Q: What does r2SCAN meta-GGA give for an O atom (bonded to 2 Ga and 1 Zn; 3.33 Å from the defect) at interstitial H (charge -1; as a hydroxyl; nearest metals Zn at 2.6 Å, In at 2.8 Å, Ga at 2.9 Å, Ga at 2.9 Å and In at 3.1 Å) in low-density non-crystalline InGaZnO4 (mass density 5.53 g/cm³) (remark: not checked against measurements; a learned potential made the glass; it may ionize in a larger cell; metals trap two of the electrons, and in HSE06 such forms are almost never as stable as charge +1; without the cell's charged background, about 0.2 eV higher per unit of positive charge; with the core hole its sign may differ)?
A: The initial-state O 1s core-level binding energy shift relative to the O average in the defect-free film is -0.78 eV and the initial-state O 1s core-level binding energy shift relative to the same atom in the defect-free structure is -0.01 eV.